1. Mg_Ga defect near the interface of Si3N4 with the polar faces of GaN, 0.9 Å deep in GaN, interface 1, Ga-face (0001) GaN/Si3N4: TASK (remark: one site in one model; the same calculation in HSE06 missed its lab check) thermodynamic charge transition level ε(0/-1) referenced to the GaN valence band maximum 0.44 eV
2. non-crystalline In-Ga oxide of metal composition In:Ga = 1:5, Ga atom (bonded to 5 O; 3.90 Å from the defect) at interstitial H (charge -1; as H on metal; nearest metals Ga at 1.5 Å, Ga at 2.2 Å, Ga at 2.6 Å, Ga at 3.2 Å and Ga at 3.3 Å): LAK on r²SCAN geometries (remark: such values missed their lab check; a learned potential made the glass; usually not the lowest form at this charge) ⁷¹Ga quadrupolar coupling constant C_Q 15.2 MHz
3. gaseous SiH2FI, name: fluoroiodosilane: binary-encounter-Bethe (BEB) theory on G0W0 levels//ωB97X-D3(BJ) (remark: not checked against measurements) σ_ion (total, electron impact, 12 eV) 0.588 Å², σ_ion (total, electron impact, 15 eV) 2.01 Å², σ_ion (total, electron impact, 20 eV) 4.27 Å², σ_ion (total, electron impact, 30 eV) 7.37 Å², σ_ion (total, electron impact, 50 eV) 9.49 Å², σ_ion (total, electron impact, 70 eV) 9.75 Å²
4. decomposition of SiH2Cl2* to SiH2Cl* + Cl* on Ni/Si-terminated NiSi(111) preloaded with 1.9 (EtCp)/nm², surface cell area 1.54 nm²: RPBE//rev-vdW-DF2 (remark: any barrier to entering the layer is left out; only an estimate, as no saddle converged) transition-state energy relative to the gas-phase reactant 0.48 eV
5. Pt monomer on bare NiAl(110), no chemical reaction with the support: r²SCAN+rVV10 (remark: this method missed its lab check) binding energy relative to the free atom (positive = bound) 5.70 eV
6. HCOOH(ads) → COOH(ads) + H(ads) on MeCp-covered Ir(211) (1.6 MeCp/nm²), surface cell area 1.82 nm²: harmonic transition-state theory on RPBE//rev-vdW-DF2 log10(k_f/s⁻¹) at 200 °C 11.1, log10(k_f/s⁻¹) at 300 °C 11.3, log10(k_f/s⁻¹) at 400 °C 11.5, log10 of the backward rate constant in site⁻¹ s⁻¹ at 300 °C and unit coverages 1.8
7. non-crystalline In-Zn oxide of metal composition In:Zn = 1:3, O atom (bonded to 1 In and 3 Zn; 3.68 Å from the defect) at interstitial H (charge +1; as a hydroxyl; nearest metals Zn at 2.2 Å, Zn at 2.3 Å, Zn at 2.5 Å, Zn at 2.7 Å and Zn at 2.7 Å): r²SCAN (remark: such values missed their lab check; a learned potential made the glass) ¹⁷O C_Q 3.31 MHz, η_Q 0.18
8. H interstitial near the amorphous Al2O3/amorphous Si3N4 interface, 3.8 Å deep in the amorphous Si3N4 measured from interface #2, number of bonds: 1 to N for charge +1 e, 1 to Si for charge -1 e: r²SCAN (remark: one site in one model; its rebonding leaves an atom further out short of a bond; the H stays a proton, with its electrons on the stack's own atoms; not converged with the cell's size; its depth differs with its charge; the same calculation in HSE06 missed its lab check) Hubbard U of the defect level, U_eff, with q = 0 as the middle charge state -2.34 eV
9. surface obtained by adding 6.7 Br atoms per nm² to bare Al(110), recoil ejection of AlBr from the surface, whole-group outward normal kick of AlBr (shared ligands counted), surface bonds 7 Al-Al + 1 Al-Br + 1 Br-Al, Al depth 2.24 Å below the highest atom, 0.90 nm² cell at 0 K: RPBE on r²SCAN geometries (remark: the same calculation in r2SCAN missed its lab check on differences between elements' cohesive energies) unrelaxed binding energy of AlBr (cost of removal as a neutral unit, all atoms fixed) 1.96 eV
10. the reaction Rh(C2H4)2(acac)* → Rh(C2H4)(acac)* + C2H4* on Rh(111) precovered with 11.4 Al per nm², 1.57 nm² cell, acac: acetylacetonate: harmonic transition-state theory on optB88-vdW//rev-vdW-DF2 (remark: the same calculation in rev-vdW-DF2 missed its lab check on clean surfaces' barriers; the layer has a lower arrangement that the search missed; the barrier may be far too high, as the path may not begin at the reactant's lowest pose; the surface itself rearranges; the search may have missed a lower arrangement of the layer; may be too fast, as any rise to the separated fragments isn't counted) log10 of the probability of reaction per surface impingement from the gas at 300 °C 0.0
11. gaseous MgCp(NHtBu), name: (tert-butylamido)(cyclopentadienyl)magnesium: G0W0@ωB97X-D3(BJ)//ωB97X-D3(BJ) ionisation energy of occupied level 1, counted from the highest, degenerate levels grouped 7.7 eV
12. regular Si-Si bond with added H and F near the interface of SiO2 on Si(001) (model 3), 1.6 Å from interface 1 on the Si side: HSE06 (remark: one site in one model; one charge is only metastable; the passivant doesn't stay bonded at the defect; the defect moves or rebonds away from this site; its depth differs with its charge; this method missed its lab check) thermodynamic transition level ε(+2/+1) relative to the Si valence band maximum -0.64 eV
13. Al_W–V_Se complex in free-standing monolayer 2H-WSe2: HSE06 (remark: not checked against measurements) formation energy when neutral (from fcc Al, bcc W and solid Se) 4.40 eV
14. Au (gold) (Fm-3m, No. 225), F_i migration, P_HF = P_H2 = 1 bar, hypothetical dilute solution with compound formation suppressed: r²SCAN+rVV10 + harmonic transition-state theory on rescaled r²SCAN geometries and vibrations (remark: not checked against measurements) log10 permeability in atoms/(m·s) at 100 °C -22.0, log10 permeability in atoms/(m·s) at 400 °C -4.1, log10 permeability in atoms/(m·s) at 800 °C 4.3
15. amorphous In-Zn oxide (In:Zn = 1:5), O atom (neighbours Zn at 2.00 Å (which has 4 O), Zn at 2.11 Å (4 O), In at 2.15 Å (6 O), In at 2.21 Å (5 O)), defect-free, quenched sample 5, 1 eV broadening, energy scale calibrated to ZnO's measured peak: r²SCAN with half a core hole (remark: not checked against measurements; a learned potential made the glass) maximum cross-section σ_max of the 1st of 3 O K-edge absorption peaks 0.77 Mb, σ_peak (O K-edge, 2nd of 3 peaks) 0.75 Mb, maximum cross-section of the 3rd of 3 peaks in the O K-edge absorption spectrum 1.32 Mb
16. O diffusion along the coincidence interface of Ir(111) with TiN(001), 16:11 lattice match, 4.3° rotation, strains of 3.6% and 0.3% in TiN: RPBE (remark: the same calculation in r2SCAN missed its lab check; an idealized interface) ΔE_seg (reference: most stable solute site in bulk Ir, negative = segregation favored) -2.44 eV
17. β-Si3N4(0001) with 6.0 NH2/nm² and 6.0 NH/nm², band of the symmetric N-H stretch of weakly hydrogen-bonded NH2 bonded to Si (2 modes per cell) at the reacting site after the step N-H* + Mo(NtBu)2(NMe2)2 → N-Mo(NtBu)2(NMe2)* + HNMe2, cell area 1.5 nm²: rev-vdW-DF2 (remark: the product may have lower forms) mean length of the bonds involved in the stretch 1.023 Å
18. zinc-blende gallium phosphide (F-43m, No. 216), As-on-Ga substitution, most favourable atomic arrangement for each defect charge: r²SCAN (remark: not checked against measurements) diagonal component of the isotropic elastic dipole tensor, P_11 = P_22 = P_33 (charge state +1, E_F at VBM, positive for lattice expansion) 3.7 eV
19. Ru2Al3 (I4/mmm, No. 139), unsupported Ø 1.09 nm nanowire with [110] axial orientation, made, 30 atoms per unit cell, composition Al18Ru12, T = 300 K, transport along the wire axis: r²SCAN (remark: not checked against measurements; magnetic here, unlike the bulk, perhaps spuriously; functionals differ widely on its moments; its moments gain little, and may vanish with more k-points) Sharvin conductance 5.04 G₀, ballistic conductance per unit cross-sectional area 0.419 ×10¹⁵ S/m², ballistic G/A as a fraction of the bulk value 0.816, (σ/τ)/(σ/τ)_bulk at equal constant τ 0.429, majority-spin fraction of the ballistic conductance 54 %
20. W(NtBu)2(NMe2)2 adsorbed on hydroxylated bixbyite In2O3(111), with 3.4 bridging OH per nm², molecular adsorbate, areal density 0.56 nm⁻²: HSE06-D3//r²SCAN+rVV10 (remark: not checked against measurements; a bond of the surface opens) adsorption energy (negative if bound) -2.03 eV
21. amorphous Al2O3/amorphous InGaZnO4 heterostructure, added F atom (bonded to 1 Al at 1.74 Å and 1 Ga at 1.93 Å with an angle of 112°; 1.0 Å into the amorphous Al2O3 from the interface) at an O vacancy with added 2 F (charge 0; 2.4 Å into the amorphous Al2O3 from the interface) in a stack: HSE06 ΔSCF (remark: atoms' shifts narrowly missed their lab check; one small model of the interface) core-level F 1s binding energy (on a scale that puts the mean O 1s line of the amorphous Al2O3 at 531 eV, calibrated to one measured line of each element) 686.75 eV
22. TaN (tantalum nitride) (P-62m, No. 189), I in an interstitial position, I pushes one N aside and takes its lattice position, I2 atmosphere at 1 bar, barring compound formation: PBEsol on rescaled r²SCAN geometries (remark: not checked against measurements; the small cell strains the interstitial, raising its energy) common logarithm of the equilibrium I-to-host atom ratio in solid solution at 100 °C -167.4, common logarithm of the equilibrium I-to-host atom ratio in solid solution at 400 °C -95.2, common logarithm of the equilibrium I-to-host atom ratio in solid solution at 800 °C -61.6
23. a shorted capacitor of wurtzite Al0.67Sc0.33N (0001) between Mo(110) electrodes, 8 cation planes thick, ordered alloy with zigzag chains of the rarer cation, bcc Mo strained to fit the film, single domain, with 1/3 F added for each outermost cation at its top interface, at the top electrode: TASK on r²SCAN+rVV10 geometries (remark: the same calculation in r2SCAN+rVV10 missed its lab check; an interface reacted; includes any change in the interface's bonding) change in the interfacial barrier E_C − E_F on ferroelectric switching (P away from minus toward the electrode) -0.31 eV
24. uncharged aqueous species [Al(C2H4NO2)3], octahedral, singlet, ligand bound by 3 amine N and 3 carboxyl O; ligand, in any protonation state: glycinate: ωB97M-V/SMD//B3LYP-D4 with 12 explicit outer waters summed IAO partial charge of the outer waters -0.18 e